DFT results

When Ga2NP (space group P-4m2) is calculated with hybrid DFT (HSE06), the mean atomic volume is 15.4 A^3/atom.
When SnGe3 (space group R3m) (+0.5% (0001) biaxial strain) is calculated with PBEsol+D3, the electronic density of states near the Fermi level (within about 0.2 eV) is 0.068 states/eV per atom.
We ran MACE-MPA-0 (machine-learned potential) on In2MnCdF6 (space group Fm-3m) (remark: not the ground state) and found that its mean atomic volume is 17.3 A^3/atom.
When BaRbSbCl6 (space group P312) is calculated with DFT (r2SCAN), the effective mass of electrons is 1.26 m₀.
We ran rVV10 on Ge3S2Se4 (space group P3m1) and found that its mean atomic volume is 22.6 A^3/atom.
When Cd2SeS (space group C2/m) is calculated with rVV10, the electronic density of states near the Fermi level (within about 0.2 eV) is 0.182 states/eV per atom.
When InNiRhMg (space group F-43m) is calculated with rVV10, the electronic density of states near the Fermi level (within about 0.2 eV) is 0.591 states/eV per atom and the Fermi-surface average of v_F is 4.374 10⁵ m/s.
When B-type Sc2O3 (space group C2/m) (-1.5% uniaxial strain along [001]) is calculated with HISS, the computed electronic band gap is 6.11 eV. In experiments on unstrained Sc2O3 (cubic, Ia-3), the band gap is 6.0 eV.
We ran hybrid DFT (HSE06) on In2K3Cl5 (space group I4/mmm) and found that its computed electronic band gap is 2.65 eV.
We ran WC on Pb6S5 (space group C2/m) (+1% (001) biaxial strain) and found that its electronic density of states near the Fermi level (within about 0.4 eV) is 0.190 states/eV per atom.
When Ba3GeS5 (space group P-43m) is calculated with PBEsol+D3, the heat of formation is -1.74 eV per atom.
When TiAg2Se3 (space group Imm2) is calculated with DFT-PBEsol, the mean atomic volume is 24.9 A^3/atom.